Calculated properties

| compound | space group | system | theory | remark | result |
|---|---|---|---|---|---|
| the aqueous cleavage of the Si-O bond of Si(OSi(OH)3)2(OH)-OSi(OH)3 (a cluster model of SiO2) by HF2⁻ | - | 3 further explicit waters, etchant at 1 mol/L, associative path | ωB97M-V/SMD//B3LYP-D4 | this method missed its lab check | free energy of activation ΔG_act (25 °C, max. rise from reactants or any prior minimum) 52.1 kJ/mol; log10 of the pseudo-first-order Eyring rate constant per bond in s⁻¹ at 25 °C and 1 mol/L etchant 3.7; Eyring log(k2/M⁻¹ s⁻¹) per bond at 25 °C and infinite dilution 5.3 |
| Ti(CH3CH(CH2)CH3)I3 adsorbed on Al-terminated γ-TiAl(110) | - | - | rev-vdW-DF2 | - | q_ads (Bader) -1.55 e; work function change upon adsorption at one adsorbate per 1.37 nm² 0.11 eV; ω_max of the adsorbate (harmonic) 3010 cm^-1 |
| In-Ga-Zn oxide (amorphous, 5:1:3 metal atomic ratio) | - | O atom (bonded to 1 In, 1 Ga and 1 Zn; 2.45 Å from the defect) at interstitial H (charge -1; as H on metal; nearest metals In at 2.0 Å, In at 2.1 Å, In at 2.3 Å, Zn at 2.8 Å and Ga at 3.4 Å) | LAK on r2SCAN geometries | such values missed their lab check; a learned potential made the glass; usually not the lowest form at this charge | ¹⁷O C_Q 5.08 MHz |
| dimerized Si₀.₅Ge₀.₅(100)-(2×1) with all dimer atoms singly capped by hydrogen | - | etch step (*Si)2SiH2 + H(g) → (*Si)SiH3 + *Si• (H• breaking the Si-Si back bond; once the site has reacted with 1 H2), at a site with one Si that starts bonded to H at 1.49, H at 1.49, Si at 2.35 and Si at 2.35 Å, whose 2.35 Å bond breaks, 1.22 nm² cell | HSE06-D3(BJ)//r2SCAN+rVV10 | not checked against measurements; one random arrangement of the alloy | energy change on forming the product from the separated reactants -1.02 eV |
| EtSH adsorbed on bare InP(110) | - | coverage 0.68 per nm², intact | HSE06-D3//r2SCAN+rVV10 | the same calculation in r2SCAN+rVV10 missed its lab check | ΔE_ads (negative means binding) -1.15 eV |
| 6.25 cat% Y-doped t-ZrO₂ (P42/nmc) with charge-compensating vacancies on 1.56% of the oxygen sites and dopants filling, one after another, neighboring cation layers normal to the polar-phase b axis | - | σ = 0, Zr₃₀Y₂O₆₃ supercell | r2SCAN+rVV10 | - | one third of the trace of the optical dielectric tensor 5.03 |
| ZnInGaO4 | R3m | Ge on Zn's site, ordered model, charge +2, no free-carrier scattering, 1e20 defects/cm³ | HSE06 (partly with r2SCAN force constants) + T-matrix and Boltzmann transport | the same calculation in r2SCAN missed its lab check on dopants that give free carriers; the defect's scattering is probably a little low; the real, disordered material conducts heat much less well | phonon thermal conductivity normal to the c-axis at room temperature 23.4 W m⁻¹ K⁻¹; lattice thermal conductivity along the c axis at room temperature 16.1 W m⁻¹ K⁻¹ |
| monoanion [B(C₃H₂O₄)(OH)₂]⁻ in water solution | - | tetrahedral, singlet, ligand bound by 2 carboxyl O; ligand, in any protonation state: malonate | B3LYP-D4/C-PCM with no outer waters | - | max. harmonic vib. freq. 3822 cm^-1 |
| β-Si₃N₄(0001) bearing 6.0 NH₂ groups and 6.0 NH groups per nm² | - | reaction N-HfCl3* + NH3 + NH3 → N-HfCl2(NH2)* + NH3·HCl (co-reactant's ligand exchange; following N-H* + HfCl4 → N-HfCl3* + HCl; the grafted Hf is bonded to one N and three NH2 of the surface), lateral cell area of 1.50 nm² | ωB97M-V//r2SCAN+rVV10 | r2SCAN+rVV10 missed its lab check on barriers | surface reaction barrier from the adsorbed reactant, E_act 0.62 eV; energy of the transition state above the separated reactants -0.27 eV; Ea,rev (from an intermediate) 0.39 eV |
| single gas-phase pair of neutral Ru and Pd atoms | - | lowest-energy electronic state found | scalar-relativistic r2SCAN | - | energy of the highest occupied orbital at an internuclear distance of 0.8 Å -4.08 eV; energy of the highest occupied orbital at an internuclear distance of 0.9 Å -4.33 eV; energy of the highest occupied orbital at an internuclear distance of 1 Å -4.28 eV; energy of the highest occupied orbital at an internuclear distance of 1.1 Å -4.41 eV; energy of the highest occupied orbital at an internuclear distance of 1.2 Å -4.19 eV; energy of the highest occupied orbital at an internuclear distance of 1.3 Å -3.88 eV |
| amorphous SiO₂ surface bearing 4.1 OH per square nanometer | - | etch step (*O)3SiF + HCOOH(g) → (*O)2SiF(OCHO) + *OH (HCOOH breaking the Si-O back bond), site: Si, initial bonds: F 1.59 Å, O 1.60 Å, O 1.61 Å, O 1.63 Å, bond broken: 1.63 Å, cell area: 1.45 nm² | r2SCAN+rVV10 | one patch of a glass that a learned potential made; one site of one small amorphous model; the reference surface relaxed to a lower form; the surface is metastable, as it has a lower form; so low a frequency is only rough | transition-state imaginary frequency ν‡ (lower limit) 74 cm^-1 |
| gas-phase proton-transfer reaction Pt(CH₂CHCH₂)₂ + N₂H₄ → Pt(CH₂CHCH₂)(NH₂NH) + CH₃CHCH₂ | - | - | transition-state theory with Eckart tunneling on PW6B95-D3(BJ)//ωB97X-D3(BJ) | the same calculation in ωB97M-V missed its lab check on rates | decadic logarithm of the reaction rate constant in cm³ per molecule per second at 100 °C in the high-pressure limit -23.3; decadic logarithm of the reaction rate constant in cm³ per molecule per second at 200 °C in the high-pressure limit -21.5; decadic logarithm of the reaction rate constant in cm³ per molecule per second at 300 °C in the high-pressure limit -20.2; decadic logarithm of the reaction rate constant in cm³ per molecule per second at 400 °C in the high-pressure limit -19.2 |
| clean TiSi₂(001) with the C54 structure | - | reaction BuSH → C4H9S* + H* (by C-H scission; BuSH = butanethiol), slab cell with a surface area of 1.57 nm² | r2SCAN+rVV10 | this method missed its lab check on barriers; other bonds change too; the slab has a lower form | ETS − EIS, with the adsorbed state as initial state (IS) 1.04 eV; saddle-point energy relative to the isolated reactants -0.39 eV |
| LaRu4Sb12 | Im-3 | r2SCAN structure | GGA-PBEsol | - | ρ₀λ figure of merit in the constant-mean-free-path approximation 37.3 ×10⁻¹⁶ Ω m² |
| hydroxylated monoclinic HfO₂(1̄11) surface (2.3 terminal OH/nm², 2.3 bridging OH/nm²) | - | N atom (in C6H18HfN3; bonded to 2 C and Hf) of the adsorbed product of the step O-H* + HfCp(NMe2)3 → O-Hf(NMe2)3* + CpH, areal coverage of 0.76 per square nanometer | r2SCAN on r2SCAN+rVV10 geometries | the product may have lower forms | N Bader charge (ground state) -1.30 e; Q_Bader of N (final state, incl. core-hole charge) -1.20 e; change in adsorbate Bader electron population from the ground state to the core-hole state (overestimates electron transfer) 0.20 |
| SiF₃CH₃* dissociation to CH₃* + SiF₃* over the Ru/Si-terminated CsCl-type RuSi(110) slab | - | - | r2SCAN+rVV10//rev-vdW-DF2 | not checked against measurements | reaction energy E_rxn, non-interacting separate adsorbates -0.06 eV |
| bare W(110) | - | reaction Si(OH)(OtBu)3 → Si(OtBu)3* + OH* (Si(OH)(OtBu)3 = tris(tert-butoxy)(hydroxy)silane), 1.13 nm² cell | RPBE//r2SCAN+rVV10 | r2SCAN+rVV10 missed its lab check on barriers; crowded by its periodic images; the saddle may be that of another motion | saddle-point energy relative to the isolated reactants 1.56 eV; greatest barrier out of a local minimum on the reaction path 0.14 eV |
| 4H-silicon carbide | - | Co dopant on a C site (Co_C), polytype 4H, site C(k), defect charge +1, Co off-site after relaxation, similar to interstitial + adjacent vacancy | GGA-PBEsol | from a small supercell, whose images affect the defect strongly; rough, as a distortion around the defect is nearly unstable | on-site force constant of Co along the softest direction 9.4 eV/Å²; intermediate principal value of the onsite force-constant tensor Φii of the cobalt atom 21.6 eV/Å²; on-site IFC of Co (stiffest axis) 22.0 eV/Å² |
| molybdenum disilicide | I4/mmm, tetragonal | unsupported 1.81-nm-thick nanosheet with (110) faces, made, 8 atomic layers thick, top surface covered by an ordered fluorine overlayer at 5.6 atoms nm⁻² | r2SCAN meta-GGA | - | F height above the topmost atom of the film 1.66 Å; shortest F(ads)–Si interatomic distance 1.66 Å |
| bare α-Al₂O₃(0001) slab | - | ordered monolayer of the sulfonic acid C10H5F17O3S (R-SO3H → RSO3* + H*, R = 1H,1H,2H,2H-perfluorodecyl, H* on a surface anion), 2.56 × 10¹⁴ molecules/cm², 1 per cell | optB88-vdW on rev-vdW-DF2 geometries | not checked against measurements | SAM formation energy per molecule vs the unfunctionalized surface and gas-phase precursor (negative if exothermic) -4.10 eV |
| (Zn, Ta)-codoped w-GaN with Zn on 16.7% and Ta on 8.33% of cation sites | - | zero stress, one Ga₃₆Zn₈Ta₄N₄₈ SQS supercell, coherent switching path through the planar layered-hexagonal structure | r2SCAN meta-GGA | the same calculation in r2SCAN+rVV10 missed its lab check; real films switch at far lower fields | theoretical intrinsic coercivity from the steepest slope of the polarization-reversal path, forward 33.6 MV/cm; intrinsic coercive field from the maximum slope of the switching path, backward 33.4 MV/cm |
| clean GaN(112̄0) surface | - | reaction H2O(g) → OH* + H* (dissociative adsorption; OH goes to the Ga atom and H to the N atom) at two bonded surface atoms (bare Ga and bare N), lateral cell area of 1.14 nm² | transition-state theory on r2SCAN+rVV10 | this method missed its lab check on barriers | log10 of the reaction rate per free site in s⁻¹ from the gas at 1 Torr and 700 °C 4.9; log10 of the reaction rate per free site in s⁻¹ from the gas at 1 Torr and 900 °C 4.5; log10 of the reaction rate per free site in s⁻¹ from the gas at 1 Torr and 1100 °C 4.3; log10 of the rate constant in s⁻¹ from the adsorbed state at 700 °C 8.2; log10 of the rate constant in s⁻¹ from the adsorbed state at 900 °C 9.1; log10 of the rate constant in s⁻¹ from the adsorbed state at 1100 °C 9.8 |
| H_i defect in amorphous Ga-Zn oxide, cation ratio Ga:Zn = 1:2 | - | - | DD-PBE0 | a learned potential made the glass; not checked against measurements; in r2SCAN it would probably ionise first at some sites | σ of the lowest single-hop Em over sites (H transfer from metal to metal, charge -1) 0.34 eV |
| β-titanium trichloride | - | - | rev-vdW-DF2 | has imaginary modes; open d shells are described poorly without a U | ΔE(P3112 − this structure) 0.018 eV atom⁻¹; ΔE(C2/m − this structure) 0.016 eV atom⁻¹ |